First-principles data

A (11-20)-oriented surface of AlSnS<sub>2</sub> [R-3m, rhombohedral] (8.6 Å film) was studied in HSE06 (remark: doubtful: it includes the strain energy of another functional's geometry), where its specific surface energy equals 0.4 J/m². Within r2SCAN+D3(BJ), a neutral vacancy on the S sublattice (site 2 of 2) in ZrSSe [Pmn2<sub>1</sub>, orthorhombic] (24-atom cell) (remark: doubtful: the moment doesn't fit the electron count, so bands are partly filled on this k-mesh) is found to have a calculated largest E<sub>g</sub> near the Fermi energy of 0.292 eV and a calculated E<sub>LUMO</sub> − E<sub>HOMO</sub> of 0.000 eV. As measured, ZrSSe (P-3m1) has a band gap of 1.46 eV (single crystal, n-type, approximate). A (101)-oriented surface of Ti<sub>4</sub>IrRh [P4/mmm, tetragonal] (5.8 Å film) was studied in HSEsol+SOC, where its DOS within ~0.2 eV of E<sub>F</sub> equals 0.653 states/eV per atom. V4Pt [R-3m] was studied in MEAM (force field), where its elastic constant C<sub>44</sub> equals 63.77 GPa, its isotropic Poisson ratio (VRH) equals 0.325, its longitudinal sound speed in the polycrystalline material equals 5.346 km s⁻¹, its aggregate shear-wave velocity V<sub>S</sub> equals 2.720 km s⁻¹ and its elastic-constant Debye temperature T<sub>D</sub> equals 375.6 K. Ga substituting for Zr (6-fold site) in hexagonal ZrO [P-62m] (1 in 18) was studied in HSE06, where its DOS within ~0.4 eV of E<sub>F</sub> equals 0.143 states/eV per atom. Ba4Sr4SiGe3 [P-43m] was studied in r2SCAN, where its CBM effective mass equals 1.12 m₀. Within PBEsol, a Ni-for-Co substitution in double perovskite Sr<sub>2</sub>CoTeO<sub>6</sub> (1 in 4) is found to have a net spin magnetic moment per cell of 11 μB and a max. atomic spin moment m<sub>s</sub> of 2.526 μB. A (101)-oriented surface of MgPd<sub>5</sub>Al<sub>4</sub> [P4/mmm, tetragonal] (8.9 Å film) was studied in HSE06 (remark: doubtful: it includes the strain energy of another functional's geometry), where its specific surface energy equals 1.8 J/m².